the arsenic dangling bond with two Ga and one In back-bond neighbors near the interface between Al2O3 and In0.5Ga0.5As(110) (1.0 Å into the In0.5Ga0.5As from interface 1, the upper (110) face of In0.5Ga0.5As against Al2O3, total charge 0, reaction: among the atoms of As• + HCl, a step that breaks As-Ga, Al-O, Al-O, Al-O, Al-Cl and O-H and forms As-Cl, Ga-O, Al-O, Al-H, O-Al, Al-O and Al-H) was studied in r²SCAN+rVV10 (remark: one path at one site in one model; a more direct path may be much lower; may include a change elsewhere in the stack; not checked against measurements), where its transition-state energy, ETS, with the bare neutral dangling bond and HCl in the gas phase as the energy zero equals 2.01 eV.